Calculated properties

formula & system & functional & Bader charge of Hf (ground state) [e] & Bader charge of Hf (with the core hole, counting its charge) [e] \\
\hline
hydroxylated m-HfO₂(1̄11) surface with terminal OH, bridging OH and H₂O coverages of 2.3, 2.3 and 2.3 nm⁻² & surface Hf atom (bonded to 6 O, and to Cl of the adsorbate; 2.0 Å below the adsorbate-free surface's top heavy atom) beside intact adsorbed SiMe3Cl, coverage 0.76 per nm² & r²SCAN on r²SCAN+rVV10 geometries & 2.65 & 2.79 \\